Simulation summary

ZrIn6 in Fm-3m, neutral He interstitial, 28-atom cell by r2SCAN -> density of states within about 0.4 eV of the Fermi level 0.495 states/eV per atom
Al₅RhZr in P4/mmm, Zn dopant on an Al site (Zn_Al) (12-fold site), doped with 2.5% zinc by r²SCAN+SOC -> density of states within about 0.4 eV of the Fermi level 0.280 states/eV per atom
tantalum digermanide (TaGe₂) in P3₂12, Mo dopant on a Ta site (Mo_Ta), substitution level 1/9 by PBEsol -> density of states within about 0.4 eV of the Fermi level 0.327 states/eV per atom
NbVO₄ in P-6m2, neutral Nb-site vacancy (v_Nb), 24 atoms/cell by HSE06+D3(BJ) -> density of states within about 0.4 eV of the Fermi level 0.124 states/eV per atom, spin polarisation near the Fermi level -59.50 %, net spin moment of the cell 5.1 μB, largest spin moment on one atom 0.973 μB
CuAg₃ in P4/nmm, Au dopant on a Cu site (Au_Cu), doped with 25% gold by AM05 -> density of states within about 0.4 eV of the Fermi level 0.281 states/eV per atom
3C-elemental silver, Ru on a lattice site (Ru_Ag), substitution level 1/27 by SCAN+rVV10 (remark: doubtful) -> density of states within about 0.4 eV of the Fermi level 0.367 states/eV per atom
ordered Sr₀.₁₂₅Ca₀.₈₇₅ in Fm-3m, Zr dopant on a Sr site (Zr_Sr), substitution level 1/4 by r²SCAN+SOC -> density of states within about 0.4 eV of the Fermi level 1.180 states/eV per atom
Rh₂SrSiGe in I4mm, neutral Rh-site vacancy (V_Rh), 25 atoms/cell by r²SCAN+SOC -> density of states within about 0.4 eV of the Fermi level 0.334 states/eV per atom
InNb₆Ta in Pm-3, Ag dopant on an In site (Ag_In), substitution level 1/4 by r²SCAN+SOC -> density of states within about 0.4 eV of the Fermi level 1.004 states/eV per atom
L12 Rh₃Ti, Lu dopant on a Ti site (Lu_Ti), doped with 12.5% lutetium by r2SCAN -> density of states within about 0.4 eV of the Fermi level 0.856 states/eV per atom
Zn₃Cu₂AuHf₃ in P31m, Sc dopant on a Hf site (Sc_Hf), substitution level 1/9 by r2SCAN -> density of states within about 0.4 eV of the Fermi level 0.543 states/eV per atom
YNiGa in Pnma, neutral Ga vacancy, 24-atom cell by HSE06 -> density of states within about 0.4 eV of the Fermi level 0.521 states/eV per atom
AlGaCuHf in Pmmm, Zn dopant on a Ga site (Zn_Ga), substitution level 1/8 by PBEsol -> density of states within about 0.4 eV of the Fermi level 0.383 states/eV per atom
tantalum monoboride (TaB) in Cmcm by HSE06 -> density of states within about 0.4 eV of the Fermi level 0.175 states/eV per atom
HfTiGe in P31m by r2SCAN -> density of states within about 0.4 eV of the Fermi level 0.570 states/eV per atom
Ba2Pd2LiAgZn2 in Pm by r2SCAN -> density of states within about 0.4 eV of the Fermi level 0.448 states/eV per atom, energy of mixing from BaPdAgZn and BaPdLiZn in the R3m structure -6.668 meV/atom
Ti₄HfC₂N₃ in R3m, neutral Hf-site vacancy (V_Hf), 40 atoms/cell by r²SCAN-L -> density of states within about 0.4 eV of the Fermi level 0.287 states/eV per atom
AgMgBaGe₂ in I-4m2, Si dopant on a Ge site (Si_Ge), substitution level 1/10 by HISS -> density of states within about 0.4 eV of the Fermi level 0.231 states/eV per atom
Mo₃Ta₂ in I4/mmm, neutral Mo-site vacancy (V_Mo) (8-fold site), 25 atoms/cell by HSE06 -> density of states within about 0.4 eV of the Fermi level 0.475 states/eV per atom
In₆AuNiPt₄La₆ in P-62m by r2SCAN -> density of states within about 0.4 eV of the Fermi level 0.625 states/eV per atom, energy of mixing from La3Pt2NiIn3 and La3Pt2AuIn3 in the P-62m structure -1.311 meV/atom
Mg2ScCu in P4mm, Zn substituting for Mg (4-fold site), 25% Zn by HSE06 -> density of states within about 0.4 eV of the Fermi level 0.418 states/eV per atom
ordered HfSe₁.₈Te₀.₂ in P3m1, Br dopant on a Se site (Br_Se) (site 1 of 9), substitution level 1/27 by r2SCAN -> density of states within about 0.4 eV of the Fermi level 0.213 states/eV per atom
PtTi₇C₅ in Cm, dopants close together by HSE03 -> density of states within about 0.4 eV of the Fermi level 0.407 states/eV per atom
Ti4Co7Ge3Si3 in R3m, Cu substituting for Co (12-fold site), 1 in 14 by PBEsol -> density of states within about 0.4 eV of the Fermi level 0.725 states/eV per atom
TaWMoN3 in P3, Ru substituting for Mo, 1 in 6 by PBEsol -> density of states within about 0.4 eV of the Fermi level 0.485 states/eV per atom
AlCo₄Ti₃ in P4/mmm, Ga dopant on an Al site (Ga_Al), substitution level 1/4 by r²SCAN+rVV10 -> density of states within about 0.4 eV of the Fermi level 0.397 states/eV per atom, spin polarisation near the Fermi level 82.03 %, net spin moment of the cell 11.79 μB, largest spin moment on one atom 1.187 μB
Ag₃La₅ in P4/mmm, Y dopant on a La site (Y_La) (next to 8 Ag and 6 La), substitution level 1/20 by HSE06 -> density of states within about 0.4 eV of the Fermi level 0.959 states/eV per atom
PtTe in R-3m by vdW-DF3-opt2 -> density of states within about 0.4 eV of the Fermi level 0.466 states/eV per atom
Ir2CoNiAl4 in P4/mmm, Au substituting for Ni, 1 in 4 by PBEsol+SOC -> density of states within about 0.4 eV of the Fermi level 0.413 states/eV per atom, net spin moment of the cell 1.939 μB, largest spin moment on one atom 0.502 μB, largest orbital moment on one atom, in size 0.008 μB
AlIn₅N₂As₄ in P3m1 by r²SCAN+rVV10 -> density of states within about 0.4 eV of the Fermi level 0.077 states/eV per atom
Co2ZrSi2 in I4/mmm, Ga substituting for Zr, 1 in 5 by HSE06 -> density of states within about 0.4 eV of the Fermi level 0.285 states/eV per atom
CdSiAs2 in P-4m2, neutral Cd vacancy, 32-atom cell by vdW-DF3-opt1 -> density of states within about 0.4 eV of the Fermi level 0.271 states/eV per atom